Compound & Symmetry & System & Functional & Result \\
\hline
Cd$_{5}$HgSe$_{6}$ & Cm, no. 8 & arsenic replacing selenium (As$_\text{Se}$) (site 4 of 6), 1 in 18 & DFT-r2SCAN & a-axis lattice constant 16.09 angstrom; unit-cell edge length b 4.350 angstrom; lattice parameter c 10.31 angstrom; mean dopant-site bond length (CN = 4) 2.595 angstrom; volume change per atom -0.193 % \\
CuCo$_{3}$Ni$_{2}$S$_{8}$ & R3m, no. 160 & - & DFT-r2SCAN & a-axis lattice constant 6.622 angstrom; lattice parameter c 16.34 angstrom \\
ZnSiO$_{3}$ & R3m, no. 160 & nitrogen replacing oxygen (N$_\text{O}$) (site 1 of 3), 16.7% N & DFT-HSE06 & a-axis lattice constant 3.136 angstrom; lattice parameter c 16.73 angstrom; mean dopant-site bond length (CN = 3) 1.811 angstrom; volume change per atom 1.035 % \\
Au5Sn & R32 & Zr substituting for Sn, 1 in 4 & DFT-r2SCAN & a-axis lattice constant 5.109 angstrom; lattice parameter c 14.59 angstrom; mean dopant-site bond length (CN = 12) 2.919 angstrom; volume change per atom -0.291 % \\